Computed values

Within rev-vdW-DF2, Mo(HF)(NH)F4 adsorbed on Mo/N-terminated β-Mo2N(001) (remark: a bond is so stretched that an adsorbate may be little more than its pieces; some starts fell apart, so it may be short-lived) is found to have a Mo-N bond length within the adsorbate of 1.99 Å and a N-H bond length within the adsorbate of 1.03 Å.